DFT results

| crystal | space group | case | theory | remark | result |
|---|---|---|---|---|---|
| SiSn | No. 166 | uniaxial [0001] strain of -0.5% | MACE-MPA-0 (machine-learned potential) | - | strain energy Es 0.177 meV per atom; longitudinal stress in uniaxial tension (+) or compression (−) -0.422 GPa |
| CdClO2P | No. 11 | - | DFT-PBEsol | - | volume 16.0 Å3/atom |
| AuCdGe2La | No. 119 | - | DFT-r2SCAN | - | density ρ 9.046 g cm⁻³; average nearest-neighbour interatomic distance 2.743 Å; unit-cell edge length a 4.390 Å; cell length c 11.31 Å; mean Cd-site bond distance (CN = 4) 2.710 Å |
| CsF4KO2W | No. 8 | +3% isotropic strain within the (001) plane | RS-DDH | - | calculated Eg 7.03 eV |
| BaNO2Ta | No. 99 | - | SevenNet-0+D3(BJ) (machine-learned potential) | without LO-TO splitting | highest Γ-point phonon frequency 623 cm-1 |
| TaNbAu2 | P4/mmm | on the lattice of TaNbPd2 | DFT-PBEsol | - | bulk resistivity × MFP, c direction 11.88 10⁻¹⁶ Ω m² |
| AlPPb | No. 156 | - | PET-MAD-S 1.6 (machine-learned potential) | - | volume 25.7 Å3/atom |
| LaMnFeGe2 | I-4m2 | - | HSE03 | - | magnetization M 1.40 μ_B/atom |
| I5Na2Rb3 | No. 71 | - | mBEEF | - | E_f -1.66 eV atom⁻¹ |
| β-ZrSi | Cmcm | - | HISS | doubtful | mean magnitude of the group velocity on the Fermi surface 5.954 10⁵ m/s |
| Al3Ba2Cu6Sr | No. 12 | - | DFT-r2SCAN | - | mean separation ⟨d⟩ between barium and its 14 closest neighbors 3.545 Å; mean separation ⟨d⟩ between strontium and its 14 closest neighbors 3.532 Å |
| CdHg3S5Zn | No. 160 | at a pressure of 1.5 GPa | PET-OMat-S (machine-learned potential) | without LO-TO splitting | highest Γ-point phonon frequency 312 cm-1 |